Relaxed structures from a DFT study of S on Si's site at the perfect screw dislocation in Si (Fd-3m)

They can include metastable forms and reference structures, such as a clean host or a free molecule. Learned potentials proposed many of the starting structures, and made any amorphous part.

The defect in the dipole's cell (SSi575, charge +2), relaxed in r2SCAN:
576
Lattice="20.3435 -18.8596 1.9249 19.8426 18.8596 -1.9245 0 0 15.3992" pbc="T T T"
Si 28.891 9.816 -0.956
Si 13.282 8.972 -0.7
Si 26.659 9.07 -0.736
Si 13.276 6.614 -0.633
Si 15.504 9.769 -0.554
Si 24.412 13.01 -0.574
Si 17.763 5.875 -0.464
Si 24.439 5.924 -0.536
Si 19.98 6.683 -0.453
Si 19.974 9.039 -0.494
Si 22.195 9.845 -0.536
Si 15.507 12.126 -0.518
Si 22.19 12.203 -0.483
Si 17.724 12.931 -0.443
Si 17.79 3.521 -0.325
Si 17.705 15.285 -0.307
Si 19.914 16.105 -0.287
Si 13.569 -0.453 0.046
Si 32.463 0.331 -0.009
Si 15.733 0.363 -0.032
Si 39.057 0.388 0.013
Si 19.845 18.455 -0.039
Si 5.593 0.441 0.082
Si 24.639 -3.505 0.391
Si 13.503 -2.811 0.358
Si 5.485 2.785 0.358
Si 34.523 3.459 0.405
Si 28.805 0.569 0.46
Si 11.318 -3.701 0.644
Si 26.861 -2.701 0.552
Si 32.278 2.668 0.55
Si 7.717 3.507 0.607
Si 11.307 -6.02 0.719
Si 7.709 5.882 0.701
Si 29.148 -6.67 0.837
Si 30.013 6.676 0.852
Si 30.021 9.035 0.923
Si 9.055 -6.685 1.044
Si 9.924 6.649 1.046
Si 9.925 9.012 0.965
Si 31.362 -5.907 1.177
Si 27.744 3.674 1.246
Si 27.765 5.999 1.162
Si 12.16 9.756 1.185
Si 25.545 9.851 1.234
Si 31.372 -3.531 1.303
Si 12.203 2.677 1.347
Si 14.409 5.843 1.338
Si 25.545 12.215 1.299
Si 6.762 -2.664 1.38
Si 16.631 6.642 1.436
Si 23.322 6.708 1.399
Si 16.628 8.999 1.387
Si 23.318 9.065 1.371
Si 18.847 9.804 1.431
Si 14.385 12.902 1.398
Si 4.543 -3.486 1.502
Si 25.559 2.793 1.527
Si 14.424 3.485 1.487
Si 21.103 5.904 1.478
Si 18.841 12.159 1.476
Si 21.057 12.967 1.466
Si 33.604 -2.812 1.551
Si 10.284 -0.549 1.603
Si 18.913 2.735 1.633
Si 21.124 3.548 1.608
Si 21.029 15.32 1.609
Si 25.525 0.435 1.83
Si 33.527 -0.476 1.908
Si 16.781 -0.431 1.949
Si 23.352 -0.384 1.903
Si 2.193 0.416 1.909
Si 12.404 0.354 1.881
Si 18.988 0.385 1.894
Si 35.736 0.367 1.936
Si 6.672 -0.34 2.029
Si 19.157 -16.121 2.185
Si 21.369 -15.306 2.204
Si 21.275 -3.542 2.203
Si 16.832 -2.783 2.182
Si 21.347 -12.951 2.333
Si 19.087 -6.702 2.336
Si 21.306 -5.896 2.345
Si 14.619 -3.588 2.288
Si 23.485 -2.724 2.251
Si 35.662 2.707 2.281
Si 4.36 3.572 2.285
Si 16.878 -12.226 2.377
Si 23.566 -12.15 2.407
Si 16.872 -9.865 2.424
Si 23.564 -9.792 2.438
Si 19.095 -9.06 2.38
Si 14.632 -5.943 2.419
Si 14.65 -13.03 2.47
Si 25.788 -6.632 2.511
Si 10.154 -2.773 2.511
Si 12.414 -9.088 2.624
Si 25.784 -8.987 2.575
Si 12.417 -6.739 2.631
Si 28.041 -3.504 2.586
Si 31.139 3.499 2.592
Si 28.025 -5.872 2.7
Si 8.811 2.866 2.654
Si 31.15 5.864 2.705
Si 8.707 0.56 2.932
Si 28.788 0.585 2.927
Si 28.892 9.833 2.901
Si 7.935 -5.866 3.036
Si 11.058 5.845 3.039
Si 32.514 -6.752 3.103
Si 28.891 2.895 3.111
Si 26.656 6.723 3.144
Si 26.661 9.079 3.137
Si 7.946 -3.497 3.155
Si 30.243 -2.773 3.227
Si 11.06 3.479 3.18
Si 13.284 6.624 3.224
Si 13.283 8.983 3.154
Si 24.435 5.936 3.323
Si 15.507 9.771 3.298
Si 22.191 9.837 3.311
Si 15.506 12.126 3.332
Si 24.409 12.999 3.264
Si 24.445 3.583 3.448
Si 17.756 5.868 3.384
Si 19.975 6.676 3.393
Si 19.971 9.032 3.354
Si 22.188 12.195 3.364
Si 17.721 12.935 3.411
Si 34.726 -3.605 3.466
Si 3.394 -2.718 3.485
Si 15.562 2.701 3.471
Si 17.779 3.512 3.521
Si 17.7 15.29 3.548
Si 36.933 -2.789 3.561
Si 22.237 2.77 3.555
Si 19.908 16.106 3.57
Si 26.746 -0.347 3.732
Si 3.235 -0.379 3.825
Si 20.098 -0.404 3.845
Si 36.89 -0.438 3.811
Si 15.607 0.358 3.826
Si 22.286 0.42 3.81
Si 39.09 0.386 3.848
Si 19.83 18.455 3.844
Si 13.382 -0.458 3.929
Si 5.402 0.434 3.901
Si 32.505 0.366 3.904
Si 22.492 -16.095 4.103
Si 18.036 -15.341 4.145
Si 17.948 -3.57 4.122
Si 20.158 -2.755 4.097
Si 24.628 -3.494 4.236
Si 13.491 -2.802 4.207
Si 30.398 -0.562 4.159
Si 5.47 2.792 4.211
Si 18.008 -12.986 4.28
Si 24.685 -12.934 4.334
Si 20.228 -12.18 4.268
Si 20.219 -9.823 4.307
Si 22.442 -9.021 4.348
Si 15.755 -6.725 4.331
Si 22.434 -6.662 4.295
Si 17.973 -5.924 4.254
Si 34.525 3.496 4.263
Si 13.539 -12.238 4.441
Si 15.758 -9.082 4.365
Si 24.656 -5.856 4.39
Si 26.847 -2.674 4.356
Si 32.304 2.691 4.408
Si 26.908 -12.155 4.504
Si 13.539 -9.884 4.503
Si 26.908 -9.801 4.515
Si 11.259 -3.524 4.458
Si 7.655 3.681 4.494
Si 11.267 -5.898 4.555
Si 7.667 5.999 4.567
Si 29.147 -6.699 4.685
Si 30.015 6.665 4.695
Si 29.138 -9.055 4.76
Si 9.929 9.013 4.815
Si 30.02 9.026 4.767
Si 9.051 -6.664 4.903
Si 9.92 6.657 4.892
Si 31.398 -6.034 5.01
Si 27.792 5.921 5.032
Si 31.418 -3.716 5.078
Si 27.781 3.559 5.122
Si 12.163 9.747 5.055
Si 25.529 9.875 5.085
Si 6.772 -2.696 5.2
Si 12.213 2.649 5.226
Si 14.407 5.834 5.194
Si 16.628 8.995 5.238
Si 23.312 9.068 5.223
Si 25.531 12.228 5.153
Si 4.551 -3.504 5.34
Si 14.432 3.471 5.346
Si 21.095 5.908 5.328
Si 16.632 6.637 5.288
Si 23.312 6.712 5.253
Si 18.85 9.802 5.281
Si 18.846 12.159 5.325
Si 14.386 12.899 5.252
Si 21.065 12.97 5.315
Si 33.597 -2.817 5.386
Si 25.563 2.796 5.376
Si 8.687 0.531 5.454
Si 18.905 2.737 5.481
Si 21.114 3.554 5.459
Si 21.041 15.326 5.456
Si 25.636 0.449 5.641
Si 33.668 -0.462 5.726
Si 6.567 -0.373 5.735
Si 23.426 -0.376 5.749
Si 18.973 0.386 5.724
Si 16.781 -0.433 5.754
Si 2.194 0.414 5.814
Si 35.829 0.363 5.785
Si 12.302 0.324 5.876
Si 19.166 -16.125 6.032
Si 16.825 -2.783 6.024
Si 21.378 -15.315 6.051
Si 14.615 -3.592 6.133
Si 21.279 -3.534 6.056
Si 23.491 -2.717 6.101
Si 35.678 2.704 6.117
Si 4.356 3.57 6.142
Si 21.352 -12.959 6.182
Si 16.886 -12.208 6.229
Si 19.099 -9.051 6.233
Si 19.09 -6.695 6.189
Si 21.309 -5.889 6.196
Si 14.664 -13.008 6.33
Si 23.571 -12.159 6.257
Si 16.878 -9.852 6.277
Si 23.561 -9.804 6.286
Si 14.633 -5.946 6.26
Si 12.409 -9.084 6.446
Si 25.788 -9.025 6.417
Si 12.41 -6.727 6.432
Si 25.779 -6.664 6.35
Si 28.001 -3.524 6.386
Si 8.82 2.754 6.362
Si 31.123 3.493 6.439
Si 28.004 -5.888 6.535
Si 10.164 -2.882 6.505
Si 30.355 -0.594 6.65
Si 31.138 5.862 6.558
Si 28.89 9.822 6.746
Si 10.267 -0.576 6.781
Si 7.918 -5.861 6.895
Si 30.245 -2.905 6.906
Si 11.041 5.844 6.885
Si 32.52 -6.768 6.975
Si 7.916 -3.496 7.035
Si 28.9 2.801 7.042
Si 11.029 3.476 7.005
Si 26.643 6.744 6.96
Si 13.282 8.97 7.015
Si 26.653 9.088 6.968
Si 13.276 6.612 7.077
Si 15.505 9.766 7.148
Si 24.413 13.007 7.127
Si 17.764 5.875 7.238
Si 24.434 5.935 7.168
Si 19.982 6.682 7.249
Si 19.975 9.038 7.208
Si 22.195 9.844 7.165
Si 15.507 12.122 7.181
Si 22.19 12.202 7.218
Si 34.717 -3.606 7.302
Si 3.415 -2.721 7.329
Si 15.581 2.706 7.332
Si 24.442 3.58 7.296
Si 17.723 12.93 7.26
Si 36.923 -2.788 7.419
Si 22.233 2.771 7.4
Si 17.791 3.521 7.378
Si 17.703 15.285 7.393
Si 19.912 16.104 7.415
Si 32.374 0.323 7.579
Si 22.281 0.419 7.634
Si 13.572 -0.451 7.747
Si 3.367 -0.378 7.688
Si 20.077 -0.403 7.684
Si 26.605 -0.39 7.664
Si 36.865 -0.441 7.697
Si 15.738 0.365 7.67
Si 39.056 0.387 7.724
Si 19.839 18.454 7.671
Si 5.593 0.44 7.785
Si 28.707 0.563 7.83
Si 20.153 -2.753 7.946
Si 22.486 -16.093 7.966
Si 18.044 -15.336 7.989
Si 17.941 -3.564 7.971
Si 18.014 -12.983 8.127
Si 20.232 -12.18 8.114
Si 22.43 -6.669 8.143
Si 17.967 -5.919 8.105
Si 24.623 -3.516 8.079
Si 13.505 -2.81 8.059
Si 5.484 2.785 8.06
Si 34.524 3.478 8.092
Si 24.686 -12.935 8.194
Si 20.221 -9.825 8.155
Si 15.754 -9.078 8.216
Si 22.442 -9.024 8.196
Si 15.747 -6.721 8.184
Si 24.652 -5.872 8.232
Si 26.841 -2.706 8.199
Si 32.306 2.651 8.215
Si 13.527 -12.222 8.291
Si 11.32 -3.699 8.344
Si 7.716 3.508 8.309
Si 26.901 -12.138 8.403
Si 13.525 -9.858 8.351
Si 26.902 -9.79 8.391
Si 11.308 -6.018 8.419
Si 7.708 5.883 8.403
Si 29.138 -6.699 8.522
Si 30.014 6.68 8.546
Si 29.139 -9.056 8.611
Si 30.023 9.038 8.622
Si 9.056 -6.68 8.745
Si 9.924 6.65 8.749
Si 9.924 9.015 8.668
Si 31.37 -5.982 8.85
Si 31.395 -3.639 8.876
Si 27.749 3.703 8.932
Si 27.762 6.02 8.865
Si 12.155 9.767 8.901
Si 25.545 9.852 8.944
Si 12.203 2.678 9.048
Si 14.409 5.844 9.045
Si 25.546 12.216 9.005
Si 6.763 -2.665 9.08
Si 16.632 6.643 9.138
Si 23.322 6.71 9.106
Si 16.628 8.999 9.09
Si 23.318 9.067 9.074
Si 18.848 9.804 9.132
Si 14.383 12.902 9.095
Si 4.546 -3.489 9.203
Si 33.583 -2.826 9.231
Si 25.569 2.802 9.22
Si 14.424 3.486 9.191
Si 21.104 5.904 9.182
Si 18.841 12.159 9.177
Si 21.058 12.967 9.167
Si 10.286 -0.549 9.302
Si 18.916 2.736 9.337
Si 21.126 3.549 9.315
Si 21.03 15.32 9.309
Si 33.452 -0.481 9.517
Si 25.499 0.441 9.52
Si 23.334 -0.381 9.616
Si 2.189 0.416 9.616
Si 12.406 0.354 9.582
Si 18.991 0.386 9.606
Si 35.689 0.363 9.627
Si 16.783 -0.43 9.655
Si 6.675 -0.34 9.73
Si 19.155 -16.121 9.887
Si 21.368 -15.307 9.906
Si 21.277 -3.541 9.904
Si 16.833 -2.783 9.884
Si 23.489 -2.722 9.946
Si 21.345 -12.952 10.034
Si 19.089 -6.699 10.037
Si 21.309 -5.894 10.046
Si 14.62 -3.587 9.989
Si 35.647 2.707 9.97
Si 4.36 3.575 9.987
Si 16.883 -12.217 10.074
Si 23.565 -12.151 10.108
Si 16.876 -9.859 10.124
Si 23.561 -9.794 10.138
Si 19.098 -9.056 10.08
Si 14.633 -5.941 10.12
Si 14.659 -13.019 10.165
Si 25.781 -6.639 10.202
Si 28.009 -3.523 10.226
Si 10.155 -2.772 10.212
Si 31.158 3.497 10.246
Si 12.415 -9.085 10.323
Si 25.782 -8.992 10.272
Si 12.418 -6.737 10.331
Si 28.747 0.603 10.295
Si 28.019 -5.884 10.381
Si 8.812 2.867 10.355
Si 31.155 5.861 10.395
Si 8.71 0.561 10.632
Si 28.893 9.83 10.602
Si 7.935 -5.866 10.738
Si 11.058 5.848 10.741
Si 32.503 -6.734 10.819
Si 30.255 -2.882 10.777
Si 28.923 2.875 10.757
Si 26.665 9.072 10.847
Si 7.947 -3.497 10.856
Si 11.06 3.481 10.882
Si 13.282 6.632 10.929
Si 26.664 6.712 10.858
Si 13.278 8.995 10.864
Si 30.521 -0.613 11.017
Si 24.441 5.932 11.026
Si 15.505 9.776 10.998
Si 22.192 9.838 11.013
Si 15.502 12.132 11.032
Si 24.409 12.999 10.967
Si 34.72 -3.604 11.145
Si 24.459 3.577 11.148
Si 17.757 5.868 11.086
Si 19.976 6.677 11.095
Si 19.971 9.033 11.055
Si 22.188 12.195 11.065
Si 17.719 12.938 11.109
Si 3.395 -2.719 11.185
Si 15.564 2.698 11.172
Si 17.78 3.512 11.223
Si 17.696 15.293 11.245
Si 36.925 -2.787 11.259
Si 22.249 2.768 11.26
Si 19.906 16.108 11.267
Si 26.797 -0.353 11.382
Si 3.24 -0.379 11.526
Si 36.845 -0.436 11.508
Si 15.606 0.356 11.528
Si 22.302 0.419 11.534
Si 19.827 18.457 11.536
Si 13.381 -0.459 11.63
Si 20.109 -0.402 11.559
Si 5.405 0.436 11.601
Si 32.484 0.393 11.613
Si 39.062 0.386 11.55
Si 22.492 -16.093 11.805
Si 18.028 -15.345 11.843
Si 17.953 -3.569 11.824
Si 20.165 -2.754 11.801
Si 24.645 -3.487 11.928
Si 13.491 -2.803 11.908
Si 5.472 2.795 11.911
Si 18.005 -12.987 11.979
Si 24.687 -12.93 12.035
Si 20.227 -12.18 11.968
Si 20.221 -9.821 12.008
Si 22.445 -9.017 12.048
Si 15.756 -6.724 12.032
Si 22.441 -6.657 11.995
Si 17.975 -5.923 11.955
Si 26.875 -2.665 12.029
Si 34.517 3.494 11.959
Si 13.542 -12.234 12.135
Si 15.759 -9.08 12.065
Si 24.667 -5.849 12.087
Si 32.282 2.716 12.099
Si 26.911 -12.147 12.206
Si 13.541 -9.882 12.202
Si 26.911 -9.79 12.216
Si 11.258 -3.525 12.159
Si 7.657 3.685 12.194
Si 11.267 -5.9 12.255
Si 7.669 6.005 12.267
Si 29.143 -6.674 12.382
Si 30.021 6.651 12.39
Si 29.141 -9.038 12.461
Si 9.928 9.028 12.516
Si 30.021 9.016 12.466
Si 9.052 -6.666 12.604
Si 9.921 6.668 12.591
Si 31.376 -5.961 12.719
Si 27.813 5.868 12.731
Si 31.399 -3.602 12.776
Si 27.823 3.48 12.822
Si 12.153 9.787 12.755
Si 25.531 9.872 12.787
Si 6.772 -2.696 12.9
Si 12.213 2.648 12.925
Si 14.408 5.831 12.89
Si 16.628 8.998 12.937
Si 23.314 9.066 12.923
Si 25.532 12.226 12.855
Si 4.551 -3.503 13.04
Si 14.432 3.468 13.043
Si 21.097 5.907 13.029
Si 16.63 6.639 12.987
Si 23.314 6.708 12.953
Si 18.849 9.804 12.98
Si 18.845 12.161 13.023
Si 14.384 12.908 12.953
Si 21.064 12.971 13.013
Si 33.609 -2.829 13.081
Si 25.588 2.782 13.073
Si 8.689 0.532 13.152
Si 18.908 2.736 13.18
Si 21.119 3.552 13.158
Si 21.04 15.328 13.153
Si 25.733 0.441 13.345
Si 33.608 -0.492 13.436
Si 6.57 -0.372 13.434
Si 18.971 0.384 13.427
Si 16.781 -0.435 13.455
Si 23.492 -0.374 13.455
Si 2.193 0.416 13.508
Si 35.782 0.363 13.497
Si 12.3 0.323 13.575
Si 19.159 -16.123 13.731
Si 16.826 -2.785 13.724
Si 21.375 -15.312 13.751
Si 14.615 -3.594 13.833
Si 21.295 -3.53 13.756
Si 23.515 -2.715 13.803
Si 35.665 2.704 13.817
Si 4.357 3.574 13.84
Si 21.354 -12.954 13.882
Si 16.883 -12.21 13.928
Si 19.1 -9.05 13.933
Si 19.094 -6.693 13.889
Si 21.316 -5.886 13.897
Si 14.659 -13.008 14.026
Si 23.576 -12.149 13.957
Si 16.877 -9.853 13.976
Si 23.571 -9.789 13.987
Si 14.632 -5.948 13.96
Si 12.408 -9.089 14.146
Si 25.802 -9 14.118
Si 12.408 -6.731 14.133
Si 25.799 -6.63 14.055
Si 28.009 -3.452 14.103
Si 8.82 2.754 14.06
Si 31.127 3.495 14.15
Si 28.037 -5.842 14.243
Si 10.163 -2.882 14.204
Si 31.138 5.865 14.263
Si 10.266 -0.577 14.481
Si 7.918 -5.862 14.595
Si 11.041 5.846 14.581
Si 26.655 6.718 14.65
Si 32.5 -6.709 14.689
Si 7.916 -3.496 14.734
Si 30.262 -2.841 14.68
Si 11.029 3.477 14.702
S 30.426 -0.544 14.77
Si 28.941 2.742 14.785
Si 34.717 -3.6 15.016
Si 3.414 -2.719 15.026
Si 15.58 2.704 15.028
Si 24.452 3.568 14.99
Si 36.925 -2.785 15.117
Si 22.239 2.765 15.096
Si 22.301 0.413 15.324
Si 3.368 -0.376 15.382
Si 20.09 -0.404 15.377
Si 26.719 -0.384 15.4
Si 36.867 -0.437 15.391
Si 20.158 -2.753 15.643
Si 22.487 -16.091 15.663
Si 18.037 -15.34 15.69
Si 17.945 -3.564 15.669
Si 18.01 -12.985 15.826
Si 20.23 -12.18 15.814
Si 22.438 -6.663 15.844
Si 17.967 -5.92 15.804
Si 24.689 -12.929 15.893
Si 20.223 -9.824 15.855
Si 15.753 -9.08 15.916
Si 22.445 -9.02 15.896
Si 15.747 -6.723 15.883
Si 24.662 -5.862 15.94
Si 13.528 -12.226 15.992
Si 26.904 -12.129 16.102
Si 13.524 -9.861 16.051
Si 26.908 -9.777 16.093
Si 29.144 -9.036 16.312
